Computed values

1. monoclinic ordered Sc0.5Al0.5N (space group C2/m, #12), (010) slab, film thickness 4.5 Å: LAK (remark: doubtful: it includes the strain energy of another functional's geometry) γ_surf 3.13 J m-2
2. w-boron nitride, (10-10) slab, film thickness 11.0 Å: PBE (remark: doubtful: it includes the strain energy of another functional's geometry) γ_surf 2.03 J m-2
3. NaNCO (space group R3m), (11-20) surface, 8.6 Å film: r2SCAN+rVV10 (remark: doubtful: it includes the strain energy of another functional's geometry) γ_surf 0.34 J m-2
4. delafossite CuInO2 (space group R-3m), (10-10) surface, 3.8 Å film: PET-OMat-S+D3(BJ) (machine-learned potential) γ_surf 1.41 J m-2
5. trigonal PtNiSi (space group P3m1, #156), (11-20) slab, film thickness 7.8 Å: PET-OMat-S (machine-learned potential) γ_surf 1.61 J m-2
6. monoclinic Na6ZnSn2 (space group C2/m, #12), (010) slab, film thickness 5.5 Å: PBE γ_surf 0.28 J m-2
7. rhombohedral MgBi2TiO6 (space group R-3, #148), (11-20) slab, film thickness 8.5 Å: SevenNet-0 (machine-learned potential) γ_surf 0.72 J m-2
8. ferrite (iron), (001) slab, film thickness 8.5 Å: LDA (remark: doubtful: it includes the strain energy of another functional's geometry) γ_surf 3.52 J m-2 [expt.: Fe (Im-3m): mean surface energy 1.95 J/m²]